Computed values

When the a-Al₀.₉Si₀.₁O₁.₃₃N₀.₁₅/GaN heterojunction is calculated with r²SCAN (remark: a learned potential made the glass), the dielectric layer mass density is 2.936 g/cm³ and the optical dielectric constant of the insulator is 2.798. When the a-Al₀.₉Mg₀.₁O₁.₄₅/single-layer MoSe₂ heterojunction is calculated with r²SCAN (remark: a learned potential made the glass; this method failed its lab check), the dielectric layer mass density is 3.007 g/cm³ and the optical dielectric constant of the insulator is 2.719.